With r2SCAN meta-GGA, we obtain for TiMnCu4Al2 (P4/mmm) a log moment slope with log volume of 0.35 and a hydrostatic bulk modulus of 138 GPa.

Calculations on BaFeIrAs2 (#119) with r2SCAN meta-GGA yield a log moment slope with log volume of 0.39 and a hydrostatic bulk modulus of 75.4 GPa.